Compound & System & Functional & Remark & Domain-wall step barrier through the defect, easier direction [eV] & ΔE‡ of the domain-wall step through the defect, harder direction [eV] & E_a for domain-wall motion past the defect (overall, easy direction) [eV] & ΔE_barrier for the DW to pass the defect, overall, harder direction [eV] & Domain-wall propagation barrier in the absence of the defect, at equal wall area [eV] \\
\hline
Sc_Ga at the 180° domain wall parallel to (11-20) in hexagonal wurtzite GaN & armchair polarity-inversion boundary, defect charge 0, one per 114 Å² of interface, migration without kinks or bulging & PBEsol on r2SCAN+rVV10 geometries & not checked against measurements & 1.986 & 1.986 & 2.307 & 2.315 & 2.176 \\
Cr_Ga at the 180° domain wall parallel to (21-30) in hexagonal wurtzite GaN & IDB* with kinks 2.5 u.c. apart, migration step = shift of the existing kinks, q = 0, A_wall = 87 Å² per defect & r2SCAN on r2SCAN+rVV10 geometries & not checked against measurements & 0.953 & 0.967 & 1.415 & 1.417 & 1.135 \\